formula	symmetry	system	method	remark	result
cyclo[CH2CH2CH2CH2CH2CH2] adsorbed on Al-terminated γ-TiAl(110)	-	-	detailed balance with unit sticking on rev-vdW-DF2	this method missed its lab check on binding energies	log10 k_des(200 °C) in s⁻¹ 11.4; log10 k_des(300 °C) in s⁻¹ 11.9; log10 k_des(400 °C) in s⁻¹ 12.3
zinc-blende GaSb	F-43m	interstitial O, in the lowest form on its migration path	HSE06	not checked against measurements	lowest eigenvalue of the elastic dipole tensor in charge state 0 (positive for lattice expansion) 2.4 eV; median of the three elastic dipole tensor eigenvalues for the defect with charge 0 (positive when the crystal tends to expand) 2.5 eV; maximum eigenvalue of the elastic dipole tensor Pij for q = 0 (positive = expansive) 10.2 eV
gas-phase dissociative ionization e⁻ + Ir(allyl)(CO) → Ir(allyl)⁺ + CO + 2 e⁻	-	-	PBE0-D3(BJ)//ωB97X-D3(BJ)	not checked against measurements	thermochemical reaction threshold ΔE(0 K) 9.71 eV
isolated neutral Ba–Pb diatomic system	-	lowest-energy state found, with respect to the isolated atoms	scalar-relativistic Hartree-Fock	not checked against measurements; lacks spin-orbit coupling, which matters here	potential energy of interaction with the atoms 1.2 Å apart 176.3 eV; potential energy of interaction with the atoms 1.3 Å apart 121.2 eV; potential energy of interaction with the atoms 1.4 Å apart 84.85 eV; potential energy of interaction with the atoms 1.5 Å apart 60.14 eV; potential energy of interaction with the atoms 1.6 Å apart 42.95 eV; potential energy of interaction with the atoms 1.8 Å apart 22.16 eV
reaction Mo(PhEt)2* + O* → Mo(cyclo[C(CHCH3)CHCHCHCHCH])(PhEt)* + OH* on Mo(110) precovered with 9.1 O per nm²	-	1.75 nm² cell, PhEt: ethylbenzene	rev-vdW-DF2	-	C–H distance in the transition state, breaking bond 1.35 angstrom; hydrogen-oxygen distance in the activated complex (bond being formed) 1.27 angstrom; imaginary frequency of the transition state (magnitude, rigid slab) 1261 cm-1; net Bader charge of the adsorbate at the transition state -1.08 e; ZPE difference between transition state and initial state -0.25 eV
carbon-depositing step CCHCHCC* → CCHCHC* + C* on the (10-11) face of ruthenium	-	-	r2SCAN+rVV10//rev-vdW-DF2	the same calculation in rev-vdW-DF2 missed its lab check	activation energy from the adsorbed reactant 0.71 eV
1T-HfS2	P-3m1	indium dopant on a hafnium site (In_Hf), each chemical potential set to the energy per atom of the pure element	r2SCAN+rVV10 with HSE06 band edges	not checked against measurements	formation energy (EF = Eg/2) 4.15 eV; thermodynamically stable charge state at EF = E_VBM + Eg/2 -1 e
reaction Ni(EtCp)* + H* → Ni* + EtCpH* on Ni-terminated δ-Ni2Si(100) (axes b < a < c)	-	EtCpH: 1-ethylcyclopentadiene	harmonic transition-state theory on optB88-vdW//rev-vdW-DF2	the same calculation in rev-vdW-DF2 missed its lab check on barriers; the saddle is only one stage's, and another may be higher; DFT didn't follow the whole path	base-10 logarithm of the per-site forward rate constant in s⁻¹ at 200 °C and unit coverages 5.2; base-10 logarithm of the per-site forward rate constant in s⁻¹ at 300 °C and unit coverages 6.6; base-10 logarithm of the per-site forward rate constant in s⁻¹ at 400 °C and unit coverages 7.6; base-10 logarithm of the per-site reverse rate constant in s⁻¹ at 300 °C and unit coverages 7.9
Si dangling bond (backed by two O and one Si) with added Cl near the interface of SiO2 on Si(110)	-	z = 1.4 Å into amorphous SiO2, with z = 0 at interface 1	HISS	one site in one model; the site was built around H, so may be tight; a lower structure may be missing; not checked against measurements	ΔE_pass (molecular Cl2 reference, EF at Si midgap, negative if exothermic) -2.86 eV; passivation energy with HCl, releasing 1/2 H2 (negative if exothermic, Fermi level at Si midgap) -1.84 eV
an adlayer of atomic N on Mo/N-terminated β-Mo2N(001)	-	1.08 nm² cell	rev-vdW-DF2	the surface itself rearranges; a forced packing, past saturation	electron work function at a surface coverage of 17.6 nm⁻² 7.99 eV; Bader net charge per adsorbed species (mean) at 17.6/nm² -0.85 e
amorphous Si3N4 film surface with NH2 and NH site densities of 4.3 and 4.3 nm⁻², respectively	-	Mo(CO)6 adsorbed on a full inhibitor layer of benzenethiol (bound by PhSH + NH2* → C6H5S* + NH3; 3.4 per nm²), A = 1.16 nm² per cell	transition-state theory on ωB97M-V//r2SCAN+rVV10	not checked against measurements; one patch of a glass that a learned potential made; the slab has a lower form; with estimated vibrations	Arrhenius activation energy Ea,des for desorption of the intact molecule, T = 250 °C 0.43 eV; log10 of the molecular desorption rate constant in s⁻¹ at 150 °C 11.3; log10 of the molecular desorption rate constant in s⁻¹ at 250 °C 12.3; log10 of the molecular desorption rate constant in s⁻¹ at 350 °C 12.9
MoSi2	I4/mmm	C11b-type, sheared along [100] on the (010) plane, remaining stresses relaxed to zero	RPBE	not checked against measurements; in r2SCAN an instability sets in before the peak	engineering shear strain γm corresponding to the stress maximum 28 %
gaseous IrCl2⁻	-	triplet, anion of: iridium dichloride	ωB97X-D3(BJ)	-	harm. freq. (mode 1/4, ascending) 92 cm-1; harm. freq. (mode 2/4, ascending) 92 cm-1; harm. freq. (mode 3/4, ascending) 325 cm-1; harm. freq. (mode 4/4, ascending) 346 cm-1
S substituting for Ni at the Σ3 (112)[1-10] symmetric tilt grain boundary in CsCl-type NiAl	-	1.24 solute atoms per nm²	PBEsol	not checked against measurements	ΔE_seg, most stable site, referenced to the like site in bulk NiAl (negative for binding) -0.70 eV
O adatom on free-standing monolayer h-BN	-	-	r2SCAN+rVV10 with spin–orbit coupling	such values missed their lab check	(+/0) CTL above the VBM -1.81 eV; (+1/0) charge transition level relative to the vacuum level -7.85 eV; (0/−) CTL above the VBM 2.58 eV; (0/-1) charge transition level relative to the vacuum level -3.47 eV; (−/2−) CTL above the VBM 5.76 eV; (-1/-2) charge transition level relative to the vacuum level -0.28 eV
A15 Zr3Au	-	DFT-r2SCAN optimised crystal structure	LAK + Boltzmann transport with a constant mean free path	the same calculation in r2SCAN missed its lab check; the mean Hall coefficient's sign depends on the scattering that is assumed	initial slope dρ_H/dB of the ordinary Hall resistivity at 295 K (negative if electron-like) -0.305 ×10⁻¹⁰ m³/C
reaction OH* → H* + O* on N-terminated ε-TaN(10-11)	-	-	rev-vdW-DF2	this method missed its lab check	activation energy from the adsorbed reactant 0.68 eV
gaseous Zn(NHMe)	-	name: (methylamido)zinc	B2GP-PLYP-D3(BJ)//ωB97X-D3(BJ)	not checked against measurements	vertical ionization energy 7.91 eV; VEA 1.06 eV; EA_adiab 1.20 eV; E(neutral) − E(anion) at the anion's equilibrium geometry 1.38 eV
[TaO(C3H7NO2)(OH)3(H2O)](aq)	-	distorted octahedral, singlet, ligand bound by 1 carboxyl O, protonated at amine N; ligand, in any protonation state: L-alaninate	ωB97M-V/SMD//B3LYP-D4 with no outer waters	-	Wiberg bond index (WBI) for Ta–O(carboxyl) 0.39; Ta–oxo Wiberg bond index 1.68; lowest Wiberg index between tantalum and a hydroxo ligand 0.75; largest Ta–hydroxide Wiberg bond order 0.80; tantalum–water Wiberg bond order (WBO) 0.20
gas-phase electron-impact dissociative ionization e + SiH2FI → SiH2F⁺ + I + 2e	-	-	r2SCAN-D4//ωB97X-D3(BJ)	not checked against measurements	thermochemical reaction threshold ΔE(0 K) 11.48 eV
Nb5N6	P63/mcm	r2SCAN structure	r2SCAN	-	average Fermi velocity 2.93 ×10⁵ m/s
Si0.5Ge0.5(100)-(2×1), with one H on each dimer atom	-	etch step (*Si)SiF3 + HF(g) → *SiH + SiF4(g) (HF breaking the last Si-Si back bond; once the site has reacted with 2 HF), at the Si that starts bonded to F at 1.58, F at 1.59, F at 1.59 and Si at 2.33 Å, whose 2.33 Å bond breaks, 1.22 nm² cell	r2SCAN+rVV10	this method missed its lab check on barriers; may include the relief of strain in an etched pit; one random arrangement of the alloy	reverse barrier height measured from the adsorbed product state 2.87 eV
wurtzite AlN with 25% Sc on the cation sublattice	-	(0001) film, biaxial strain ε = -3%, one quasi-random cation arrangement in an Al36Sc12N48 cell	r2SCAN+rVV10	-	mean Bader net atomic charge on aluminum 2.50 e; mean Bader net atomic charge on scandium 1.87 e; mean Bader net atomic charge on nitrogen -2.34 e
Ge-doped polar orthorhombic (Pca2_1) ZrO2 with Ge on 3.12% of the cation sites and uncompensated vacancies on 1.56% of the O sites	-	zero pressure, single Zr31GeO63 SQS realization, uniform (no nucleation or domain walls) switching through the tetragonal phase	PBEsol	the same calculation in r2SCAN+rVV10 missed its lab check; real films switch at far lower fields	Ec,int from the path's maximum slope, forward direction 10.9 MV/cm; intrinsic coercive field for backward switching, from the steepest slope of the energy path 5.4 MV/cm